When bismuth replacing zinc (site 1 of 3) in HgZnTe2 (space group P1, #1) (1/6 substitution) is calculated with TM (remark: doubtful: it includes the strain energy of another functional's geometry), the substitution energy is 1.3 eV.

When Ba2As(100) (space group I4/mmm, #139) (4.9 Å thick layer) is calculated with HSEsol, the theoretical band gap is 0.0 eV.

We ran r2SCAN+rVV10 on lead replacing indium (site 2 of 2) in Sc3In2AlN6 (space group Amm2, #38) (dopant: Pb, 25%) (remark: doubtful) and found that its net spin moment of the cell is 0.332 μB and its largest spin moment on one atom is 0.062 μB.

When a sheet of HfSnPtS6 (space group P312) (2 layers) is calculated with optB88-vdW, the theoretical smallest direct gap is 1.521 eV.